PdTe2 [P-3m1], at 1.5 GPa / rVV10 / DOS near E_F (about ±0.2 eV) 0.518 states/eV per atom / Fermi-surface average of v_F 6.332 10⁵ m/s